Simulation summary

Si4CGe3 (space group I-42m), (100) surface, 7.9 Å film by DFT-r2SCAN => surface formation energy 1.53 J m-2
K2MnI5 (space group I4mm), (100) surface, 12.5 Å film by vdW-DF (remark: doubtful: it includes the strain energy of another functional's geometry) => surface formation energy 0.15 J m-2
LaBiO3(100) (space group Pnma, #62), d_slab = 12.9 Å by DFT (LDA) (remark: doubtful: it includes the strain energy of another functional's geometry) => surface formation energy 0.81 J m-2
BaRuP (space group P4/nmm), (100) surface, 6.0 Å film by DFT (LDA) (remark: doubtful: it includes the strain energy of another functional's geometry) => surface formation energy 1.09 J m-2
Zr2Si(100) (space group I4/mmm, #139), d_slab = 5.8 Å by SG4 (remark: doubtful: it includes the strain energy of another functional's geometry) => surface formation energy 2.09 J m-2
Nb2WCN2 (space group P-6m2), (11-20) surface, 5.9 Å film by r2SCAN+SOC (remark: doubtful: it includes the strain energy of another functional's geometry) => surface formation energy 2.93 J m-2
WPt2(001) (space group Cmcm, #63), d_slab = 11.3 Å by DFT-r2SCAN => surface formation energy 2.10 J m-2
RbNaZnS2(100) (space group C2/c, #15), d_slab = 10.1 Å by PET-MAD-S 1.6+D3(BJ) (machine-learned potential) => surface formation energy 0.69 J m-2
CsCuAs (space group C2/m), (010) surface, 6.2 Å film by DFT-PBEsol => surface formation energy 0.51 J m-2
Y5AuTe4(001) (space group I4/m, #87), d_slab = 12.1 Å by r2SCAN+SOC (remark: doubtful: it includes the strain energy of another functional's geometry) => surface formation energy 0.55 J m-2
Y3PTe2(10-10) (space group P-3m1, #164), d_slab = 7.1 Å by SCAN+rVV10 (remark: doubtful: it includes the strain energy of another functional's geometry) => surface formation energy 1.21 J m-2
Ag2CuAl4 (space group Imm2), (010) surface, 9.6 Å film by r2SCAN+D3(BJ) => surface formation energy 1.41 J m-2
Fe3Ir(0001) (space group R-3m, #166), d_slab = 3.4 Å by DFT-HSE06 (remark: doubtful: it includes the strain energy of another functional's geometry) => surface formation energy 2.36 J m-2
Sr3Cu2Ga7 (space group C2/m), (100) surface, 13.7 Å film by BEEF-vdW (remark: doubtful: it includes the strain energy of another functional's geometry) => surface formation energy 0.67 J m-2
KPtF6(11-20) (space group R-3, #148), d_slab = 11.2 Å by DFT-PBEsol => surface formation energy 0.09 J m-2
Fe2Pt (space group I41/amd), (001) surface, 22.6 Å film by DFT-PBEsol => surface formation energy 2.24 J m-2
Rb2AgTaS4(010) (space group Fddd, #70), d_slab = 13.5 Å by DFT-HSE06 => surface formation energy 0.18 J m-2
Sr2Au2PAs(11-20) (space group P-6m2, #187), d_slab = 8.8 Å by DFT-r2SCAN => surface formation energy 0.82 J m-2
Hf6CuTe2(10-10) (space group P-62m, #189), d_slab = 6.5 Å by MACE-MPA-0 (machine-learned potential) => surface formation energy 0.99 J m-2
RbK2PtO4 (space group I-4m2), (100) surface, 9.5 Å film by WC (remark: doubtful: it includes the strain energy of another functional's geometry) => surface formation energy 0.57 J m-2
Li2O(100) (space group P4_2/mnm, #136), d_slab = 10.7 Å by DFT (LDA) (remark: doubtful: it includes the strain energy of another functional's geometry) => surface formation energy 1.00 J m-2
SnHgS2(11-20) (space group R-3m, #166), d_slab = 5.4 Å by DFT-PBEsol => surface formation energy 0.47 J m-2
NbVC(010) (space group Pnma, #62), d_slab = 8.9 Å by vdW-DF3-opt2 (remark: doubtful: it includes the strain energy of another functional's geometry) => surface formation energy 3.30 J m-2
CoPd4Al5 (space group P4/mmm), (101) surface, 5.8 Å film by HSE12s (remark: doubtful: it includes the strain energy of another functional's geometry) => surface formation energy 1.87 J m-2
ZrWGe(100) (space group Pnma, #62), d_slab = 14.0 Å by r2SCAN+SOC (remark: doubtful: it includes the strain energy of another functional's geometry) => surface formation energy 3.01 J m-2
SrCoSi(100) (space group P4/nmm, #129), d_slab = 7.7 Å by DFT-r2SCAN => surface formation energy 1.20 J m-2
IrAlO4(100) (space group Cmmm, #65), d_slab = 6.2 Å by MACE-MPA-0 (machine-learned potential) => surface formation energy 1.48 J m-2
Sc3Ru2NiSn3(10-10) (space group P-62m, #189), d_slab = 12.8 Å by DFT-HSE06 (remark: doubtful: it includes the strain energy of another functional's geometry) => surface formation energy 1.66 J m-2
ZrIrCoZn(110) (space group F-43m, #216), d_slab = 10.8 Å by HISS+SOC (remark: doubtful: it includes the strain energy of another functional's geometry) => surface formation energy 2.33 J m-2
VPd5 (space group Cmmm), (100) surface, 5.8 Å film by MEAM (force field) => surface formation energy 2.03 J m-2
NaMgCuF6(11-20) (space group P312, #149), d_slab = 7.7 Å by DFT-HSE06 (remark: doubtful: the run may have ended in a false, metastable or unconverged electronic or spin state) => surface formation energy 0.72 J m-2
Fe3Pt2Ni(100) (space group C2/m, #12), d_slab = 12.8 Å by DFT-HSE06 (remark: doubtful: it includes the strain energy of another functional's geometry) => surface formation energy 1.36 J m-2